{"compound": "Na2BO2(OH)", "space_group": "Pnma", "system": "electrons", "method": "r2SCAN + spin-orbit coupling", "highest power factor over relaxation time (300 K) [×10¹⁰ W/(m K² s)]": 3.1, "highest power factor over relaxation time (600 K) [×10¹⁰ W/(m K² s)]": 8.6, "highest power factor over relaxation time (900 K) [×10¹⁰ W/(m K² s)]": 16}
{"compound": "PtAsP", "space_group": "P213, cubic", "system": "electron transport", "method": "HSE06 + spin-orbit coupling", "highest power factor over relaxation time (300 K) [×10¹⁰ W/(m K² s)]": 15, "highest power factor over relaxation time (600 K) [×10¹⁰ W/(m K² s)]": 48, "highest power factor over relaxation time (900 K) [×10¹⁰ W/(m K² s)]": 88}
{"compound": "NaMgBO3", "space_group": "C2/c, monoclinic", "system": "electron transport", "method": "HSE06 + spin-orbit coupling", "highest power factor over relaxation time (300 K) [×10¹⁰ W/(m K² s)]": 2.9, "highest power factor over relaxation time (600 K) [×10¹⁰ W/(m K² s)]": 8.2, "highest power factor over relaxation time (900 K) [×10¹⁰ W/(m K² s)]": 15}
{"compound": "strontium yttrium sulfide SrY2S4", "space_group": "Pnma, orthorhombic", "system": "p-type carriers", "method": "r2SCAN + spin-orbit coupling", "highest power factor over relaxation time (300 K) [×10¹⁰ W/(m K² s)]": 5.0, "highest power factor over relaxation time (600 K) [×10¹⁰ W/(m K² s)]": 13, "highest power factor over relaxation time (900 K) [×10¹⁰ W/(m K² s)]": 21}
{"compound": "Sr2Al2GeO7", "space_group": "P21, monoclinic", "system": "p-type carriers", "method": "r2SCAN + spin-orbit coupling", "remark": "The holes are so heavy that they may hop rather than move in bands, which the calculation assumes", "highest power factor over relaxation time (300 K) [×10¹⁰ W/(m K² s)]": 7.6, "highest power factor over relaxation time (600 K) [×10¹⁰ W/(m K² s)]": 8.5, "highest power factor over relaxation time (900 K) [×10¹⁰ W/(m K² s)]": 8.3}
{"compound": "ZB InP", "system": "p-type carriers", "method": "r2SCAN + spin-orbit coupling", "highest power factor over relaxation time (with a coefficient of at least 100 microvolt per K, 300 K) [×10¹⁰ W/(m K² s)]": 14}
{"compound": "CsC4O3N2H4I", "space_group": "P-1, triclinic", "system": "p-type carriers", "method": "r2SCAN + spin-orbit coupling", "highest power factor over relaxation time (300 K) [×10¹⁰ W/(m K² s)]": 6.8, "highest power factor over relaxation time (600 K) [×10¹⁰ W/(m K² s)]": 7.1, "highest power factor over relaxation time (900 K) [×10¹⁰ W/(m K² s)]": 6.8}
{"compound": "AgPS3", "space_group": "C2/m", "system": "holes", "method": "r2SCAN + spin-orbit coupling", "highest power factor over relaxation time (300 K) [×10¹⁰ W/(m K² s)]": 17, "highest power factor over relaxation time (600 K) [×10¹⁰ W/(m K² s)]": 32, "highest power factor over relaxation time (900 K) [×10¹⁰ W/(m K² s)]": 41}
{"compound": "Ba3CaGe2O6", "space_group": "P-3m1, trigonal", "system": "electron transport", "method": "r2SCAN + spin-orbit coupling", "highest power factor over relaxation time (300 K) [×10¹⁰ W/(m K² s)]": 19, "highest power factor over relaxation time (600 K) [×10¹⁰ W/(m K² s)]": 46, "highest power factor over relaxation time (900 K) [×10¹⁰ W/(m K² s)]": 67}
{"compound": "TlIn3F10", "space_group": "Pmma", "system": "holes", "method": "HSE06 + spin-orbit coupling", "highest power factor over relaxation time (300 K) [×10¹⁰ W/(m K² s)]": 10, "highest power factor over relaxation time (600 K) [×10¹⁰ W/(m K² s)]": 15, "highest power factor over relaxation time (900 K) [×10¹⁰ W/(m K² s)]": 18}
{"compound": "Ba2PrSbO6", "space_group": "R-3, rhombohedral", "system": "p-type carriers", "method": "HSE06", "highest power factor over relaxation time (300 K) [×10¹⁰ W/(m K² s)]": 27, "highest power factor over relaxation time (600 K) [×10¹⁰ W/(m K² s)]": 39, "highest power factor over relaxation time (900 K) [×10¹⁰ W/(m K² s)]": 45}
{"compound": "CsLiSO4", "space_group": "Pnma, orthorhombic", "system": "p-type carriers", "method": "HSE06 + spin-orbit coupling", "highest power factor over relaxation time (300 K) [×10¹⁰ W/(m K² s)]": 10, "highest power factor over relaxation time (600 K) [×10¹⁰ W/(m K² s)]": 13, "highest power factor over relaxation time (900 K) [×10¹⁰ W/(m K² s)]": 13}